crystal & space group & functional & remark & result \\
\hline
Y3Pd3Ag2 & P63/mcm & r2SCAN & - & bare plasma frequency ω$_{pl}$ 3.42 eV; RMS Fermi velocity 3.91 ×10⁵ m/s; ρλ 17.6 ×10⁻¹⁶ Ω m²; minimum plasma frequency 3.00 eV; largest intraband plasma frequency 4.14 eV; figure of merit ρλ along the optimal transport axis 11.6 ×10⁻¹⁶ Ω m² \\
BaOs2O6 & P-31m & r2SCAN & - & electron band mass 4.70 m_e \\
Co$_{2}$InTi & Fm$\bar{3}$m & r2SCAN & - & 5p orbital population per In atom (occupied states) 2.8; centre of gravity of the occupied In 5p states with respect to the Fermi energy -3.44 eV \\
Pt$_{2}$Cm$_{2}$O$_{7}$ & Fd$\bar{3}$m & r2SCAN & - & splitting between the top valence band and the next same-spin band 0.28 eV \\
Ni$_{2}$RhSr$_{2}$ & Immm & r2SCAN & - & free-carrier plasma energy without interband screening 3.30 eV; lowest of the three principal unscreened plasma energies 1.38 eV; first (lowest) plasmon energy 6.84 eV; plasmonic FOM (−Re ε/Im ε) at 633 nm 0.04; opaque-surface solar absorptance α$_{sol}$ 46 %; VLT (10 nm film) 31 % \\
La$_{2}$MnPt$_{9}$ & P4/mmm & r2SCAN & - & DOS at the Fermi level 0.72 per eV per atom \\
CaF$_{8}$Na$_{2}$W & Pmmm & r²SCAN+U & - & closest W–F contact distance 2.04 Å; closest Ca–F contact distance 2.26 Å; closest Na–F contact distance 2.26 Å \\
BMgSc & P$\bar{3}$m1 & r2SCAN & - & formation energy from the elements -0.45 eV/atom \\
Rh$_{2}$SiZn & P4/mmm & r2SCAN & - & interband imaginary permittivity ε″ at 0.5 eV 15; interband imaginary permittivity ε″ at 0.75 eV 19; interband imaginary permittivity ε″ at 1 eV 19; interband imaginary permittivity ε″ at 1.25 eV 21; interband imaginary permittivity ε″ at 1.5 eV 19; interband imaginary permittivity ε″ at 2 eV 14 \\
CsTlSeO4 & I-4 & r²SCAN+rVV10 shifted to the HSE06 gap & - & real part of the refractive index at 589 nm with the electric field perpendicular to c 1.68; RI at 589 nm (along c) 1.66 \\
Ba2CoB6O12 & R-3 & r²SCAN+U & - & 5p orbital population per Ba atom (occupied states) 5.9; occupied Ba 5p band center relative to the valence band maximum -11.13 eV; 3d orbital population per Co atom (occupied states) 7.2; occupied Co 3d band center relative to the valence band maximum -2.18 eV; 2p orbital population per B atom (occupied states) 1.1; occupied B 2p band center relative to the valence band maximum -5.98 eV \\
Cs2NpBr6 & Fm-3m & r²SCAN+rVV10 & - & Np-site μ$_{spin}$ magnitude (incl. SOC) 2.82 Bohr magnetons \\
Mg$_{2}$Pd$_{3}$Si & R$\bar{3}$m & r2SCAN & - & hyperbolic bandwidth 0.00 eV; interband ε$_{2}$ averaged over 800–2500 nm 49 \\
AlInLa$_{4}$Zn$_{2}$ & R$\bar{3}$m & r2SCAN & metallic, and in good metals electrons carry most of the heat & K/G 2.02; compressional wave velocity 3.64 km/s; transverse elastic wave velocity v$_{t}$ 1.99 km/s; v$_{m}$ 2.22 km/s; θ$_{D}$ 217 K; minimum lattice thermal conductivity 0.46 W m-1 K-1 \\
AgIn$_{4}$Pd$_{2}$Rh & R$\bar{3}$m & r2SCAN & - & ρ × λ (worst axis) 12.3 ×10⁻¹⁶ Ω m² \\
Mg6ZnVO8 & P4/mmm & r²SCAN+U & - & splitting between the top valence band and the next same-spin band 0.12 eV \\
Sb$_{3}$Sc$_{2}$Y$_{3}$ & P6$_{3}$/mcm & r²SCAN+rVV10 & metallic, and in good metals electrons carry most of the heat & K/G 1.61; compressional wave velocity 4.80 km/s; transverse elastic wave velocity v$_{t}$ 2.80 km/s; v$_{m}$ 3.10 km/s; θ$_{D}$ 315 K; minimum lattice thermal conductivity 0.67 W m-1 K-1 \\
In$_{4}$Lu$_{5}$Ni$_{2}$ & Pbam & r2SCAN & - & formation energy from the elements -0.57 eV/atom \\
C$_{10}$H$_{14}$Cu$_{2}$I$_{2}$N$_{4}$Se$_{2}$ & P2$_{1}$/c & r²SCAN+rVV10 & - & modulus of rigidity (G) 10.4 GPa; elastic modulus (E) 26.3 GPa; Poisson's ratio 0.27; density ρ 3.04 g/cc; bulk modulus −V(∂P/∂V) 18.6 GPa; A$_{U}$ 0.50 \\
GeMoPt$_{2}$Si$_{2}$ & Pmc2$_{1}$ & r2SCAN & - & 4d orbital population per Mo atom (occupied states) 5.6; centre of gravity of the occupied Mo 4d states with respect to the Fermi energy -3.00 eV; 5d orbital population per Pt atom (occupied states) 8.9; centre of gravity of the occupied Pt 5d states with respect to the Fermi energy -4.52 eV; 4s orbital population per Ge atom (occupied states) 1.4; centre of gravity of the occupied Ge 4s states with respect to the Fermi energy -9.64 eV \\
Cl$_{6}$GaLiNp & P4$_{2}$nm & r²SCAN+U & - & energy above the hull (EAH) 200 meV atom⁻¹; density ρ 3.45 g/cc \\
La2TiPd9 & P4/mmm & r2SCAN & - & La-5d N(E$_{F}$) per eV per La atom 0.31; La-4f N(E$_{F}$) per eV per La atom 0.033; Ti-3d N(E$_{F}$) per eV per Ti atom 0.77; Pd-4d N(E$_{F}$) per eV per Pd atom 0.050 \\
WTeSe & P-3m1 & HSE06 & - & calculated band gap 0.85 eV \\
Ga$_{3}$Mn$_{4}$Ti$_{2}$ & C2/m & r2SCAN & - & ρ × λ (worst axis) 155 ×10⁻¹⁶ Ω m² \\
MgPt$_{2}$Zn$_{2}$ & P4/mbm & r2SCAN & - & ε′(633 nm) -8.8; absorptive part ε$_{2}$ of the complex permittivity for 633 nm light 14 \\
CaIn$_{3}$Sc$_{5}$ & P6$_{3}$/mcm & r2SCAN & - & calcium electric field gradient (V$_{zz}$) 0.15 ×10²¹ V/m²; EFG asymmetry parameter η at the Ca site 0.00; Ca quadrupolar coupling magnitude 0.147 MHz; max. NQR freq. (Ca) 0.032 MHz; indium electric field gradient (V$_{zz}$) -4.38 ×10²¹ V/m²; EFG asymmetry parameter η at the In site 0.98 \\
tetragonal CsPb2Br5 & I4/mcm & r²SCAN+rVV10 & - & cesium electric field gradient (V$_{zz}$) 0.128 ×10²¹ V/m²; EFG asymmetry parameter η at the Cs site 0.00; Cs quadrupolar coupling magnitude 0.011 MHz; max. NQR freq. (Cs) 0.002 MHz; lead electric field gradient (V$_{zz}$) 14.6 ×10²¹ V/m²; EFG asymmetry parameter η at the Pb site 0.73 \\
Co$_{2}$GaLaN & Cmcm & r2SCAN & - & formation energy from the elements -0.57 eV/atom \\
La$_{3}$NSe$_{3}$ & Pnma & r²SCAN+rVV10 & - & electron m* (∥ b) 0.39 m_e; electron effective mass m$_{e}$* along the c direction 0.75 m_e; m$_{e}$* along a 0.81 m_e \\
Zr2Ni2AlBi & I-42d & r2SCAN & - & closest Zr–Ni contact distance 2.54 Å; closest Ni–Al contact distance 2.59 Å; closest Ni–Bi contact distance 2.69 Å \\
C$_{8}$H$_{12}$ClCu & P$\bar{1}$ & r²SCAN+rVV10 & - & average Bader volume per Cu atom 14.4 Å³; average Bader volume per C atom 9.2 Å³; average Bader volume per H atom 6.7 Å³; average Bader volume per Cl atom 30.6 Å³ \\
Sr3MoN4 & Pmn21 & r2SCAN & - & electron m* (∥ b) 1.2 m_e; m$_{e}$* along a 1.7 m_e; electron effective mass m$_{e}$* along the c direction 1.7 m_e \\